Calculations on Ru(cyclo[CH2CHCHCHCHCH])(CO)3 adsorbed on Al-terminated RuAl(100) with optB88-vdW//rev-vdW-DF2 (remark: the same calculation in rev-vdW-DF2 missed its lab check; some starts fell apart, so it may be short-lived) yield a formation energy w.r.t. Ru(s) + CH₄(g) + H₂O(g) + H₂(g) of 10.01 eV.

Calculations on an O atom (bonded to 4 In; 2.32 Å from the defect) at interstitial H (charge +1; as a hydroxyl; nearest metals Zn at 2.3 Å, Zn at 2.5 Å, In at 2.5 Å, In at 2.7 Å and In at 2.9 Å) in amorphous In-Ga-Zn-O (In:Ga:Zn = 5:1:6) with HSE06 on r²SCAN geometries (remark: such values missed their lab check; a learned potential made the glass) yield a C_Q(¹⁷O) of 1.92 MHz.

Calculations on the band of the scissor of NH2 bonded to Si (6 modes per cell) at the reacting site after the step N-H* + MoF6 → N-MoF5* + HF on NH₂/NH-terminated β-Si₃N₄(0001) (6.0 NH₂ nm⁻², 6.0 NH nm⁻²) (simulation cell of 1.5 nm²) with r²SCAN+rVV10 (remark: such values missed their lab check in r2SCAN+rVV10; the product may have lower forms) yield an intensity-weighted average harmonic wavenumber of 1550 cm-1 and a harmonic frequency ω of the deuterated analog (D for H) of 1162 cm-1.

Calculations on an In atom (bonded to 5 O at 2.06 to 2.30 Å) in amorphous In-Ga-Zn-O (In:Ga:Zn = 4:2:3) (quenched sample no. 6, free of defects) with HSE06 on r²SCAN geometries (remark: such values missed their lab check, which had only other elements; a learned potential made the glass) yield a ¹¹⁵In quadrupole coupling C_Q (eQV_zz/h) of 437 MHz.